First-principles data

formula  symmetry  case  method  calculated band gap [eV]
tetragonal YNi2Si2(100) surface  I4/mmm  5.9 Å thick film  DFT (PBE)  0.00
KYF4 (potassium yttrium tetrafluoride)  -  (11-20)-oriented film, ~8 Å thick, indexed on the ordered crystal's axes, outermost K replaced by Rb  HSE06@PBE  8.41
trigonal Cd2SeTe(11-20) surface  P3m1  4.4 Å thick film  r2SCAN meta-GGA  2.58
tetragonal Ga3AsSb2(100) surface  I-4m2  8.4 Å thick film  PBE+D3(BJ)  0.48